| Formula | Functional | Remark | Height of S above the clean surface's top atoms [Å] | Displacement of S from the lattice site [Å] | Distance from S to the nearest Ru [Å] | Bader charge of S [e] | Largest displacement of a host atom [Å] |
|---|---|---|---|---|---|---|---|
| S in place of one Ru atom in the top plane of the Ru(10-10) surface | rev-vdW-DF2 | metastable, as the impurity lies lower away from the site | -0.21 | 0.21 | 2.47 | -0.55 | 0.12 |